compound	system	method	remark	E_ads of the molecule (negative = bound) [eV]
methylated a-SiO₂ representing SiOCH, with surface densities of 2.8 nm⁻² for Si-CH₃ and 1.4 nm⁻² for OH	tris(dimethylamino)silane adsorbed, A = 1.45 nm² per cell	rev-vdW-DF2//r2SCAN+rVV10	not checked against measurements; one patch of a glass that a learned potential made; the slab may have a lower form	-0.82